Simulation summary

Task: estimate the r²SCAN result for a neutral Ni vacancy in SrNi2Ge (space group P63/mmc) (32-atom cell, from the pure elements).
Answer: formation enthalpy 0.54 eV

Q: What does optB86b-vdW give for a neutral Cu-on-Ag antisite in AgCuS (space group Cmcm) (24-atom cell, from the pure elements) (remark: doubtful: it includes the strain energy of another functional's geometry)?
A: The formation enthalpy is 0.04 eV.

Task: estimate the r²SCAN+rVV10 result for the point defect Hᵢ⁰ in MgZrGe₂O₇ (space group No. 5) (33-atom host supercell, chemical potentials taken from the elemental phases).
Answer: formation enthalpy 2.39 eV

Q: What does PBEsol give for a neutral In vacancy (site 6 of 6) in In6N3PAs2 (space group Cm) (36-atom cell, from the pure elements)?
A: The formation enthalpy is 2.27 eV.

Q: What does MACE-MPA-0 (machine-learned potential) give for the point defect Va(La)⁰ in CaLaNi₄In₂ (space group No. 25) (32-atom host supercell, chemical potentials taken from the elemental phases)?
A: The formation enthalpy is 2.84 eV.

Task: estimate the HSE06+D3(BJ) result for the point defect Se(Mo)⁰ (site 3 of 3) in Mo₃ReS₄Se₄ (space group No. 25) (24-atom host supercell, chemical potentials taken from the elemental phases) (remark: doubtful: it includes the strain energy of another functional's geometry).
Answer: formation enthalpy 5.88 eV

Q: What does MACE-MPA-0 (machine-learned potential) give for the point defect Se(Pb)⁰ (next to 4 S and 2 Se) in ordered PbS₀.₂₅Se₀.₇₅ (space group No. 123) (32-atom host supercell, chemical potentials taken from the elemental phases)?
A: The formation enthalpy is 2.68 eV.

Task: estimate the r²SCAN+rVV10 result for the point defect Va(Te)⁰ (next to 2 Hf and 1 Zr) in ordered Hf₀.₅Zr₀.₅Se₁.₅Te₀.₅ (space group No. 6) (24-atom host supercell, chemical potentials taken from the elemental phases) (remark: doubtful: it includes the strain energy of another functional's geometry).
Answer: formation enthalpy 3.06 eV

Task: estimate the AM05 result for the point defect Nb(Rh)⁰ in NbRhP (space group No. 62) (24-atom host supercell, chemical potentials taken from the elemental phases) (remark: doubtful: it includes the strain energy of another functional's geometry).
Answer: formation enthalpy 0.74 eV

Q: What does r²SCAN+D3(BJ)-ATM give for a neutral La vacancy (site 1 of 4) in H-type La2Si2O7 (space group P-1) (44-atom cell, from the pure elements)?
A: The formation enthalpy is 16.13 eV.

Q: What does PET-OMat-S (machine-learned potential) give for the point defect Va(Mg)⁰ (site 2 of 2) in SrMg₆In₆ (space group No. 12) (26-atom host supercell, chemical potentials taken from the elemental phases)?
A: The formation enthalpy is 0.55 eV.

Q: What does r²SCAN give for the point defect Va(Ca)⁰ (next to 2 Ca and 6 Mg) in Ca₄Mg₃ (space group No. 148) (28-atom simulation cell, Ca-rich chemical potentials)?
A: The formation enthalpy is 0.84 eV.